VWMo2Si8 (#123) by r²SCAN => 300 K lattice-scattering resistivity in the basal plane 19.28 μΩ cm, c-axis ρe-ph at 300 K 70.68 μΩ cm, total EPC strength λ 0.195, electron mean free path λ (300 K) 16.20 nm
MgBeZnTe3 (P3m1) by PBEsol => bulk modulus K 47 GPa